Computed values

Task: estimate the r²SCANh result for Sr24W8PN31 [No. 8].
Answer: calculated bandgap 3.01 eV

Q: What does r²SCANh give for Ga31SbAs8P24 [R3m]?
A: The calculated bandgap is 0.89 eV.

Task: estimate the G0W0 with spin-orbit coupling result for ZnSeO4 [Pnma].
Answer: calculated bandgap 5.41 eV

Task: estimate the hybrid DFT (HSE06) result for GeSi5 [No. 55].
Answer: calculated bandgap 1.45 eV

Q: What does hybrid DFT (HSE06) give for ZnIn2SnAs4 [No. 121]?
A: The calculated bandgap is 0.49 eV.

Q: What does hybrid DFT (HSE06) give for Li6Cd2ZnSi3Se12 [No. 31]?
A: The calculated bandgap is 3.03 eV.

Q: What does hybrid DFT (HSE06) give for AgSbO3 [No. 167]?
A: The calculated bandgap is 1.14 eV.
When AgSbO3 (phase not stated) is measured, the band gap is 2.3 eV.

Task: estimate the hybrid DFT (HSE06) result for Nb2S [No. 42].
Answer: calculated bandgap 0.00 eV

Q: What does r²SCANh give for La6Ge2RuS14 [No. 143]?
A: The calculated bandgap is 2.17 eV.

Task: estimate the HSEsol result for Ba8Sr7Ca8EuMo8O48 [No. 1].
Answer: calculated bandgap 0.97 eV

Task: estimate the hybrid DFT (HSE06) result for Be2AsBr [I-42d].
Answer: calculated bandgap 2.97 eV

Task: estimate the hybrid DFT (HSE06) result for Li2PbO2 [C2/c].
Answer: calculated bandgap 3.14 eV

Task: estimate the DFT (r2SCAN) result for Ni3ZnSi4As [No. 15].
Answer: calculated bandgap 0.00 eV

Q: What does hybrid DFT (HSE06) give for chalcopyrite CuBTe2?
A: The calculated bandgap is 1.78 eV.

Q: What does hybrid DFT (HSE06) give for Na2ZnSn2As4 [No. 115]?
A: The calculated bandgap is 0.00 eV.

Q: What does hybrid DFT (HSE06) give for Zn9Se8Cl2 [No. 115]?
A: The calculated bandgap is 2.64 eV.